Simulation summary

amorphous InGaZnO4 (cooled at 3 K/ps), O atom (bonded to 1 Ga and 3 Zn; 3.51 Å from the defect) at an O vacancy (charge +2; the missing O was bonded to 1 In, 1 Ga and 1 Zn; nearest metals Zn at 2.2 Å, Ga at 2.5 Å, In at 2.7 Å, Ga at 3.2 Å and In at 3.4 Å) by DFT-r2SCAN (remark: such values missed their lab check; a learned potential made the glass) -> electric quadrupole coupling constant C_Q of the O-17 nucleus 1.52 MHz, quadrupolar asymmetry parameter ηQ 0.65